DFT results

AuCrS4 (P2/m)
functional: r²SCAN
elastic stiffness C11: 96.1 GPa
elastic stiffness C12: 29.2 GPa
elastic stiffness C13: 15.7 GPa
elastic stiffness C22: 163 GPa
elastic stiffness C23: 35.9 GPa
elastic stiffness C33: 86.7 GPa